{"compound": "ZnNaAs", "space_group": "P4/nmm", "method": "DFT (r2SCAN)", "electron density of states mass [m_e]": 0.51, "effective density of conduction states at 300 K [per cm³]": 9.1e+18, "distance to the next conduction band [eV]": 0.10, "hole mass [m_e]": 0.38, "hole density of states mass [m_e]": 1.8, "effective density of valence states at 300 K [per cm³]": 6.3e+19}
{"compound": "KFe(SO4)2·H2O", "space_group": "P21/m", "method": "hybrid DFT (HSE06)", "sizes of the largest moments within atomic spheres (Fe) [μB]": 4.08}
{"compound": "Mo3Nb", "space_group": "P4/mmm", "method": "DFT (r2SCAN)", "reflectance (450 nm) [%]": 61, "reflectance (550 nm) [%]": 60, "reflectance (633 nm) [%]": 61, "reflectance (650 nm) [%]": 62}
{"compound": "claudetite (As2O3)", "space_group": "P21/c", "method": "r2SCAN+SOC", "valence spin splitting [meV]": 0.00, "valence spin splitting coefficient α [eV Å]": 0.00, "conduction spin splitting [meV]": 0.00, "conduction spin splitting coefficient α [eV Å]": 0.00}